Simulation summary

| Formula | Space group | System | Functional | Formation energy per atom [eV atom⁻¹] | experimental value |
|---|---|---|---|---|---|
| orthorhombic GaCdAsS | #31 | - | r2SCAN+rVV10 | -0.60 | - |
| orthorhombic Ru8Zn3Te19 | #31 | - | r2SCAN+rVV10 | -0.40 | - |
| monoclinic AlZnP2N5 | #8 | - | r2SCAN | -0.69 | - |
| KNbSi2O7 | P4bm | - | r2SCAN | -2.94 | - |
| monoclinic RhFeNa2O4 | #10 | - | r2SCAN+U | -1.61 | - |
| Mn6Co5Ge | Cmmm | - | r2SCAN | -0.19 | - |
| rhombohedral CdHg6 | #148 | - | r2SCAN | 0.00 | - |
| monoclinic PtPdNd2O5 | #6 | - | r2SCAN | -2.34 | - |
| triclinic Ca3SrSb4S8F4 | #1 | - | r2SCAN | -1.93 | - |
| wurtzite-stannite MgCu2SiSe4 | - | - | HSE06 | -0.69 | - |
| ScBr3 | P63/mcm | - | r2SCAN+rVV10 | -1.89 | ScBr3 (R-3): formation enthalpy = -749 kJ/mol, or -1.94 eV/atom (298 K) |
| orthorhombic AlBe2PN4 | #31 | - | HSE06 | -1.22 | - |
| orthorhombic ZrScSbTe | #51 | - | r2SCAN+rVV10 | -1.06 | - |
| tetragonal SnBa2SbO6 | #123 | spin-unpolarized | r2SCAN | -2.31 | - |
| cubic Bi4Ba3O12 | #229 | - | r2SCAN+rVV10 | -1.81 | - |
| cubic Sc2Sr3Si3O12 | #230 | - | r2SCAN0 | -3.48 | - |